First-principles data

Cs2Ga2SeTe3 in Imm2 by DFT (r2SCAN) => E_form -0.93 eV per atom
YAlF6 in Imma by DFT (r2SCAN) => E_form -4.10 eV per atom
TlLuBi2O4I2 in P4/mmm by r²SCAN+rVV10 => E_form -1.83 eV per atom
double perovskite F6KRb2Sc in Fm-3m by r²SCAN+rVV10 => E_form -3.59 eV per atom